Computed values

With rev-vdW-DF2, we obtain for CHC* → C2* + H* on Ru(0001) already carrying 5.9 × 10¹⁴ N adatoms/cm² (simulation cell of 1.02 nm² in the surface plane) (remark: not checked against measurements; the layer rearranges into a higher form than its reference, and a lower one may exist) a reaction energy with each species adsorbed separately of 0.68 eV.

Calculations on WSi2 (I4/mmm) (C11b structure, in compression along [110], other stresses relaxed) with DFT (r2SCAN) yield an ε<sub>trans</sub> (⊥ load, ⊥ [001]) at ε<sub>axial</sub> = −12% of 1.4 % and an ε<sub>trans</sub> (⊥ load, ⊥ [001]) at ε<sub>axial</sub> = −14% of 1.8 %.

With r2SCAN ΔSCF on r2SCAN+rVV10 geometries, we obtain for a Mo atom (in ClMoO2; bonded to 2 O and Cl, and to As of the surface) of the adsorbed product of the step MoO2Cl2 → MoO2Cl* + Cl* on bare GaAs(110) surface (surface concentration Γ = 0.74 nm⁻²) (remark: its lab check passed, but had no case like this; its calibration, in a metal, may not carry over; the product may have lower forms; less sure, as electrons probably drifted into a level that the hole pulls down; functionals disagree widely; less sure for a transition metal in a compound) an E<sub>B</sub>(Mo 3d5/2) (adsorbate-free surface E<sub>vac</sub> = 0, calibrated to one experimental line) of 235.76 eV.

Calculations on interstitial F in amorphous In-Zn oxide (In:Zn = 1:5) (charge -1, as a fluoride ion, with F bonded to Zn at 1.98 Å, Zn at 1.98 Å) with DFT (r2SCAN) (remark: a learned potential made the glass) yield a highest local vibrational mode frequency of the defect (harmonic, frozen host) of 373 cm^-1 and a QTAIM charge of that F atom of -0.80 e.

With scalar-relativistic PBE0, we obtain for a two-atom system of uncharged Xe and Os in free space (energies in the center-of-mass system, collision at zero impact parameter, lowest state found) (remark: not checked against measurements) an apsis of the collision at 300 eV of 1.021 angstrom, an apsis of the collision at 1000 eV of 0.763 angstrom and an apsis of the collision at 3000 eV of 0.562 angstrom.

With HISS, we obtain for O_i in amorphous InGaZnO<sub>4</sub> with a low mass density of 4.75 g/cm³ (electron chemical potential at the CBM, ½O<sub>2</sub> as the reservoir) (remark: a learned potential made the glass; not checked against measurements, and a related check on crystals missed) a standard deviation of the defect formation energy across sites (q = 0) of 0.22 eV and a standard deviation of the defect formation energy across sites (q = -2) of 0.39 eV.

With HSE06-D3(BJ)//r2SCAN+rVV10, we obtain for H2 adsorbed on β-Si3N4(0001) with 6.0 OH and 6.0 NH per nm², carrying the product of O-H* + MoCl5 → O-MoCl4* + HCl (1.50 nm² cell) (remark: not checked against measurements; the precursor's own reaction is doubtful; the slab has a lower form) an adsorption energy for molecular (undissociated) adsorption, negative if favourable of -0.05 eV.

With HISS, we obtain for B on Hf's site in monoclinic HfO2 (P21/c) (net spin 2 μB at charge +1 and 1 μB at charge 0) (remark: it has rearranged away from the named sites; the same atoms are lower as another defect; such values missed their lab check) a vertical photoluminescence energy for electron capture at charge +1 of 4.09 eV.

With HSE06-D3(BJ)//r2SCAN+rVV10, we obtain for the reaction SiH4(g) + H* → SiH3* + H2(g) (exchange with a surface group; the molecule's Si atom gives one of its own H atoms to the leaving group, and takes the surface's) at a surface Si atom on H-covered Si<sub>0.5</sub>Ge<sub>0.5</sub>(001)-2×1, coherently strained to Si (−2.0% in-plane strain) (2.36 nm² slab cell) (remark: not checked against measurements; one random arrangement of the alloy) an activation barrier relative to the adsorbed state of 2.45 eV, a TS energy vs. separated reactants of 2.14 eV, a reverse barrier from the adsorbed products of 2.48 eV and an E<sub>a</sub>,overall incl. desorption (largest energy increase from any state to a later one) of 2.45 eV.

With harmonic transition-state theory on rev-vdW-DF2, we obtain for the loss of one I atom from adsorbed SiICH2CHCH2 to the Ni/Si-terminated NiSi(111) surface, leaving SiCH2CHCH2* and I* (remark: this method missed its lab check on barriers; the surface itself rearranges; the saddle has no imaginary mode on a rigid slab) a base-10 logarithm of the forward reaction rate constant in s⁻¹ at 200 °C of 12.1, a base-10 logarithm of the forward reaction rate constant in s⁻¹ at 300 °C of 12.2 and a base-10 logarithm of the forward reaction rate constant in s⁻¹ at 400 °C of 12.2.

Calculations on gaseous FeF⁻ (quintet, anion of: iron monofluoride) with ωB97X-D3(BJ) yield a d(Fe–F) of 1.849 angstrom.

With r2SCAN+rVV10, we obtain for polar orthorhombic (Pca21) HfO2 with Ce on 6.25% of the cation sites ((001) film at -3% biaxial strain, one quasi-random Hf30Ce2O64 cell, single domain, axis 1 the long one and 3 along the polarization as counted from fluorite) an elastic constant C33 without internal-strain relaxation of 473 GPa.